Calculated properties

With transition-state theory on HSE06-D3(BJ)//r²SCAN+rVV10, we obtain for the reaction MoCl5 → MoCl4* + Cl* at a full inhibitor layer of (dimethylamino)trimethylsilane (bound by SiMe3(NMe2) + H* → SiC3H9* + C2H7N; 3.4 per nm²) on amorphous TiO₂ surface bearing 4.1 OH groups per nm² (in-plane cell area 1.46 nm², pressure of the gas 10 Pa) (remark: not checked against measurements; from a constrained structure, not a true saddle; one patch of a glass that a learned potential made; the product can fall back, so it assumes a further step that takes 1 s; the top may be a constrained point on the way into the layer; with estimated vibrations) a log10 of the net turnover frequency in s⁻¹ at 250 °C, neglecting competing reactions of -7.7, a log10 of the net turnover frequency in s⁻¹ at 400 °C, neglecting competing reactions of -9.2 and a log10 of the net turnover frequency in s⁻¹ at 550 °C, neglecting competing reactions of -10.0. Calculations on wurtzite GaN with Y on 8.33% of the cation sites ((0001) film at +2% biaxial strain, one quasi-random Ga44Y4N48 cell, uniform polarization reversal through the layered hexagonal structure) with r²SCAN+rVV10 yield a spontaneous polarisation along c, taken as half the switched charge of 119.0 μC/cm2, a mean anion–cation relative displacement of 1.178 Å and a mean effective charge of an anion over its switching displacement of -3.05 e. With PBEsol, we obtain for lithium- and silicon-codoped wurtzite AlN, with 12.5% and 25% of cation sites occupied, respectively (zero external stress, random alloy modelled by one Al₃₀Si₁₂Li₆N₄₈ SQS) (remark: the same calculation in r2SCAN+rVV10 missed its lab check) a k_t² of 8.7 %. With ωB97X-D3(BJ), we obtain for the transition state for CH₃CH₂OH + Si(O)(OSiH₃)₃ → CH₂CH₂OH + Si(OH)(OSiH₃)₃ in the gas phase (doublet path; second reactant: a molecular model of a non-bridging oxygen, which is an Si-O radical; surface modeled: silica) a modulus of the imaginary frequency ω‡ of 538 1/cm, a net Hirshfeld charge on the first reactant moiety of 0.23 e and a spin density summed over the first reactant's atoms of 0.32. Calculations on the dissociation of an isolated InFI molecule into InF and I⁻ upon capture of a free electron with B2GP-PLYP-D3(BJ)//ωB97X-D3(BJ) (remark: not checked against measurements) yield a thermodynamic threshold energy at 0 K of -2.17 eV. Calculations on pyridine adsorbed on bare monoclinic ZrO2(-111) (intact molecule, surface coverage 0.75 nm^-2) with HSE06-D3//r²SCAN+rVV10 yield an E_ads (negative for stable adsorption) of -1.50 eV. Calculations on an N atom (bonded to 2 C, and to Ti of the surface) of intact adsorbed pyridine on clean TiN(100) surface (surface concentration Γ = 0.86 nm⁻²) with r²SCAN ΔSCF on r²SCAN+rVV10 geometries (remark: its lab check passed, but had no case like this) yield a binding energy of the N 1s photoemission line (zero at the Fermi level, calibrated using one measured line) of 397.90 eV, a ΔBE(N 1s) vs. the substrate peak of 0.69 eV, a N 1s XPS shift due to initial-state effects, measured from the substrate's own peak of -0.15 eV and a core-hole screening contribution to the N 1s BE shift relative to the substrate signal of 0.84 eV. With rev-vdW-DF2, we obtain for Si-terminated hexagonal MoSi₂(101̄1) with an adsorbed layer of (CH₃)₃CN (cell cross-section 1.07 nm^2) a φ (coverage 0.9 nm⁻²) of 4.45 eV, an average Bader charge per adsorbate at a coverage of 0.9 nm⁻² of -1.38 e, a φ (coverage 1.9 nm⁻²) of 4.02 eV, an average Bader charge per adsorbate at a coverage of 1.9 nm⁻² of -1.43 e, a φ (coverage 2.8 nm⁻²) of 3.77 eV and an average Bader charge per adsorbate at a coverage of 2.8 nm⁻² of -1.44 e.